baddeleyite-type hafnium oxide, N–C defect pair (N_O–C_O) by HSE06 (remark: C_O–N_O(+7) may not be converged; the host may rearrange around C_O(+6); C_O(+6) may not be converged; a level of C_O–N_O may be missing) => E_bind ((C_O–N_O)••••••• formed from C_O•••••• + N_O•, positive = bound) 0.34 eV